Relaxed structures from a DFT study of Ca on Al's site next to Si on Al's site in Al2O3 (R-3c)

They can include metastable forms, forms that only their symmetry keeps from distorting, and reference structures, such as a clean host or a free molecule. Many lattices were held, and may come from another functional. Learned potentials proposed many of the starting structures, and made any amorphous part.

A supercell with the defect (74 Al, 1 Ca, 114 O and 1 Si atoms, charge -2), relaxed in r2SCAN:
190
Lattice="4.7596 10.9917 -4.3321 7.1393 -9.6178 -4.3321 -11.8989 -1.374 -4.3321" pbc="T T T"
Al -0.017 -0.01 -11.091
Al -0.02 -2.734 -10.594
Al -2.379 1.35 -10.593
Al 2.369 1.373 -10.595
O -3.13 -5.372 -9.754
O -0.917 -4.144 -9.801
O -3.11 -2.859 -9.762
O 1.642 -2.844 -9.754
O -0.718 -1.255 -9.784
O -3.315 0 -9.765
O 1.466 -0.003 -9.755
O -0.697 1.291 -9.82
O 1.651 2.859 -9.752
O -0.925 4.103 -9.757
O -3.114 5.367 -9.753
O 4.008 -1.273 -9.743
O 6.155 0.014 -9.688
O 3.982 1.259 -9.709
O -3.111 2.846 -9.742
Al -4.762 -5.486 -8.903
Al -0.009 -5.487 -8.923
Al 2.373 -1.376 -8.905
Al 7.136 -1.358 -8.92
Al -4.768 2.744 -8.907
Al -0.003 2.736 -8.921
Al 4.767 2.738 -8.914
Al -2.393 6.846 -8.916
Al -2.377 -1.366 -8.722
Al 0.019 -0.001 -8.473
Al 9.517 -0.005 -8.488
Al -4.762 -8.244 -8.419
Al -2.378 -4.112 -8.449
Al 2.368 -4.117 -8.425
Al -4.76 -0.002 -8.446
Al 4.753 0 -8.41
Al -2.377 4.109 -8.427
Al 2.383 4.077 -8.431
Al -4.764 8.24 -8.43
O -1.606 -2.701 -7.689
O -3.932 -1.37 -7.663
O -1.579 -0.021 -7.746
O -3.833 -9.624 -7.594
O -6.414 -8.356 -7.587
O -1.677 -8.348 -7.586
O -4.033 -6.761 -7.578
O 0.731 -6.729 -7.573
O -6.224 -5.507 -7.59
O -1.462 -5.494 -7.585
O 3.307 -5.483 -7.583
O -4.033 -4.245 -7.58
O 0.727 -4.223 -7.587
O 5.49 -4.212 -7.592
O -6.428 -2.665 -7.642
O 3.103 -2.642 -7.584
O 7.863 -2.636 -7.59
O 0.922 -1.372 -7.575
O 5.675 -1.38 -7.582
O 10.444 -1.369 -7.608
O -6.407 -0.103 -7.558
O 3.108 -0.121 -7.571
O 7.869 -0.114 -7.607
O 0.758 1.495 -7.61
O 5.488 1.493 -7.576
O 10.244 1.482 -7.616
O 3.311 2.732 -7.581
O 8.063 2.744 -7.592
O -6.225 2.782 -7.634
O -1.442 2.755 -7.592
O -4.027 4.019 -7.581
O 0.731 4.011 -7.588
O 5.497 4.006 -7.584
O 3.115 5.527 -7.579
O -6.409 5.617 -7.597
O -1.665 5.587 -7.57
O 0.939 6.835 -7.585
O -3.863 6.853 -7.595
O -6.409 8.135 -7.605
O -1.727 8.096 -7.57
O -4.041 9.723 -7.583
O -4.033 1.479 -7.548
Al -4.725 -2.721 -6.805
Al -0.084 -2.733 -6.788
Al -2.291 1.3 -6.817
Al -7.134 -6.886 -6.743
Al -2.376 -6.863 -6.747
Al 2.399 -6.871 -6.735
Al 4.759 -2.737 -6.748
Al 9.516 -2.722 -6.747
Al -7.147 1.426 -6.743
Al 2.385 1.367 -6.746
Al 7.155 1.362 -6.747
Al -4.778 5.511 -6.742
Al -0.005 5.492 -6.742
Al 4.764 5.473 -6.739
Al -2.4 9.631 -6.717
Al 2.341 -9.626 -6.289
Al -4.757 -5.514 -6.258
Al 0.01 -5.491 -6.276
Al 4.775 -5.488 -6.259
Al -7.165 -1.417 -6.288
Al 2.362 -1.389 -6.265
Al 7.154 -1.368 -6.261
Al 4.77 2.74 -6.264
Al -9.544 2.776 -6.26
Al -4.743 2.798 -6.275
Al 0.032 2.771 -6.273
Al -2.396 6.871 -6.261
Al 7.144 6.856 -6.266
Al 2.391 6.854 -6.228
O -5.604 -1.784 -5.477
O -2.787 0.12 -5.512
O 6.38 0.115 -5.465
O -5.851 1.649 -5.464
O 4.03 -9.739 -5.443
O 1.659 -8.122 -5.401
O 6.431 -8.108 -5.395
O -0.912 -6.879 -5.426
O 3.856 -6.843 -5.395
O -3.098 -5.63 -5.421
O 1.659 -5.605 -5.419
O 6.42 -5.593 -5.413
O -5.475 -4.125 -5.366
O -0.721 -4.018 -5.416
O 4.035 -4.012 -5.423
O -8.095 -2.781 -5.432
O -3.245 -2.77 -5.417
O 1.458 -2.756 -5.406
O 6.214 -2.75 -5.426
O -10.241 -1.484 -5.415
O -0.691 -1.479 -5.376
O 4.014 -1.496 -5.433
O -7.855 0.103 -5.416
O 1.675 0.118 -5.417
O -10.437 1.385 -5.414
O -0.822 1.442 -5.403
O 3.855 1.37 -5.409
O -3.099 2.631 -5.4
O 6.409 2.639 -5.415
O -7.961 2.681 -5.399
O 1.684 2.651 -5.431
O -0.723 4.249 -5.422
O 4.036 4.224 -5.424
O -5.487 4.278 -5.427
O -3.304 5.503 -5.417
O 1.457 5.487 -5.415
O 6.23 5.492 -5.43
O 4.045 6.727 -5.402
O -0.731 6.767 -5.43
O 1.665 8.322 -5.401
O 6.397 8.342 -5.436
O 3.844 9.611 -5.445
Si -2.335 -1.374 -4.924
Ca -4.794 0.007 -4.796
Al 4.755 -8.254 -4.59
Al 2.395 -4.137 -4.583
Al -9.51 0.005 -4.575
Al 4.773 -0.026 -4.59
Al -2.378 4.142 -4.579
Al 2.392 4.13 -4.575
Al 4.752 8.246 -4.584
Al -2.344 -4.211 -4.533
Al 0.08 0.096 -4.522
Al 2.387 -6.878 -4.096
Al -4.847 -2.817 -4.055
Al 0.068 -2.789 -4.069
Al 4.757 -2.763 -4.109
Al -7.165 1.413 -4.077
Al 2.438 1.396 -4.095
Al -2.332 1.455 -4.068
Al 0.002 5.507 -4.096
Al 4.756 5.512 -4.101
O 3.121 -5.394 -3.253
O 0.952 -4.158 -3.251
O 3.108 -2.872 -3.259
O 0.746 -1.257 -3.252
O 3.308 -0.012 -3.256
O 3.123 2.882 -3.257
O 0.925 4.131 -3.253
O 3.096 5.397 -3.268
O -1.536 -3.039 -3.179
O -1.319 0.201 -3.184
O -3.934 1.307 -3.159
O 0.829 1.305 -3.232
O -1.616 2.921 -3.243
O -6.344 0.077 -3.136
O -4.272 -1.435 -3.027
Al -2.448 -1.38 -2.565
Al 2.376 -1.386 -2.409
Al 0.026 2.754 -2.399
Al 0.003 0.008 -1.892
